DFT results

According to ωB97M-V/SMD//B3LYP-D4, the aqueous cleavage of the Si-N bond of Si(NH2)2F-NHSiH3 (a cluster model of silicon nitride) by water (1 further explicit water, in pure water, associative path) (remark: this method missed its lab check; ωB97M-V's Si-N barriers are far below those from measured etch rates) has a ΔG‡(25 °C, largest rise from reactants or any earlier minimum) of 74.1 kJ mol⁻¹ and a log10 of the Eyring rate constant per bond (s⁻¹) in pure water at 25 °C of -0.2.
At the LC-ωPBE-D3(BJ)/SMD//B3LYP-D4 level, Ge-Te bond breaking by HF(aq) in GeTe modeled as a GeH2(OH)-TeGeH3 cluster (3 extra explicit H2O, [etchant] = 1 M, associative pathway) (remark: this method missed its lab check) shows a ΔG‡(25 °C, largest rise from reactants or any earlier minimum) of 66.8 kJ mol⁻¹ and a log10(k_Eyring/s⁻¹) per bond at 25 °C with 1 mol/L etchant of 1.1.